First-principles data

## gas-phase reaction Mo(CH2CHCH2)4 → Mo(CH2CHCH2)2 + CH2CHCH2CH2CHCH2
RPBE//PBE0-D3(BJ) results
remark: not checked against measurements; a ground state's spin is unsure
reaction enthalpy at 298 K: 107.6 kJ mol⁻¹

## gas-phase reaction AlH2(N(CH3)2) → AlH3 + CH3NCH2
optB88-vdW//PBE0-D3(BJ) results
remark: the same calculation in ωB97M-V missed its lab check
reaction enthalpy at 298 K: 182.7 kJ mol⁻¹

## the gas-phase reaction Ba(iPr-amd)2 + H2O → Ba(OH)(iPr-amd) + HiPr-amd, iPr-amd: N,N'-diisopropylacetamidinato
PBE0-D3(BJ) results
remark: not checked against measurements
reaction enthalpy at 298 K: 22.3 kJ mol⁻¹
reaction entropy change at 298 K, 1 bar: 83 J/(mol K)

## gas-phase reaction ReO3(OiPr) → ReO3(OH) + propene
ωB97M(2)//PBE0-D3(BJ) results
remark: not checked against measurements
reaction enthalpy at 298 K: 88.0 kJ mol⁻¹

## gas-phase reaction H2O + Si(OH)3(Si(OH)3) → SiH(OH)3 + Si(OH)4, second reactant: a molecular model of an oxygen vacancy, which is an Si-Si bond; surface modeled: silica
ωB97M-V//ωB97X-D3(BJ) results
remark: not checked against measurements
enthalpy of reaction at 298 K: -140.8 kJ mol⁻¹
Gibbs free energy of reaction at 100 °C and 1 bar: -148.9 kJ mol⁻¹
Gibbs free energy of reaction at 200 °C and 1 bar: -151.7 kJ mol⁻¹
Gibbs free energy of reaction at 300 °C and 1 bar: -154.7 kJ mol⁻¹
Gibbs free energy of reaction at 400 °C and 1 bar: -157.7 kJ mol⁻¹

## gas-phase ligand exchange Ni(CH2CHCH2)Cp + Zn(C2H5)2 → Ni(C2H5)Cp + Zn(CH2CHCH2)(C2H5)
r²SCAN-D4//ωB97X-D3(BJ) results
remark: not checked against measurements
enthalpy of reaction at 298 K: 108.8 kJ mol⁻¹

## the gas-phase reaction Hf(N(CH3)2)3Cp → Hf(N(CH3)2)3 + Cp
r²SCAN+rVV10//PBE0-D3(BJ) results
remark: not checked against measurements
reaction enthalpy at 298 K: 401.9 kJ mol⁻¹

## gas-phase reaction Co(EtCp)2 → Co(cyclo[C(CH2)CHCHCHCH])(EtCp) + CH3
r²SCAN-D4//PBE0-D3(BJ) results
remark: not checked against measurements; a ground state's spin is unsure
reaction enthalpy at 298 K: 218.5 kJ mol⁻¹

## the gas-phase ligand exchange MoBr4 + BH3 → MoHBr3 + BH2Br
CCSD(T)//ωB97X-D3(BJ) results
remark: not checked against measurements
enthalpy of reaction at 298 K: 27.5 kJ mol⁻¹

## gas-phase reaction SiBrI3 → SiI3 + Br
CCSD(T)//PBE0-D3(BJ) results
remark: not checked against measurements
reaction enthalpy at 298 K: 345.9 kJ mol⁻¹

## Mo(CO)5 + CH3CH2I → Mo(C2H5)I(CO)5 (gas phase, oxidative addition)
PW6B95-D3(BJ)//ωB97X-D3(BJ) results
remark: the same calculation in ωB97M-V missed its lab check on transition metals' reaction enthalpies; a species has a lower, rearranged form
enthalpy of reaction at 298 K: -35.7 kJ mol⁻¹

## gas-phase reaction GaI3 + HF → GaFI2 + HI
ωB97M(2)//PBE0-D3(BJ) results
reaction enthalpy at 298 K: 46.4 kJ mol⁻¹